Simulation summary

* Au$_{3}$RbPI (P3m1, no. 156), +4.5% shear deformation between [11-20] and [0001]: PBEsol (remark: doubtful) minimum distance from I to its nearest neighbors 2.779 angstrom, distance from iodine to the furthest atom in its first coordination sphere 2.848 angstrom